Computed values

SevenNet-l3i5 (machine-learned potential) run on Cl5Hf2O (I4/mmm) finished: cell volume per atom = 28.0 Å^3/atom
BEEF-vdW run on Pt3W (P4/mmm) finished: cell volume per atom = 15.8 Å^3/atom
CHGNet 0.3.0 (machine-learned potential) run on B4Ga3O12Y (R32), at 16 GPa finished: cell volume per atom = 9.1 Å^3/atom
PET-OMAD-S (machine-learned potential) run on Ge3Ti2Zr2 (C2/m) finished: cell volume per atom = 19.7 Å^3/atom
PET-OMAD-S+D3(BJ) (machine-learned potential) run on WMoSSe3 (P21/m) finished: cell volume per atom = 18.2 Å^3/atom
r2SCAN run on Bi2Na2O2SSe (Cmm2), Cmm2 order finished: cell volume per atom = 19.2 Å^3/atom
r²SCAN+rVV10 run on CoMoNi2Si4W (P1) finished: cell volume per atom = 13.8 Å^3/atom
PBEsol run on Cd2O4SnZn (P2/m), at 16 GPa finished: cell volume per atom = 11.9 Å^3/atom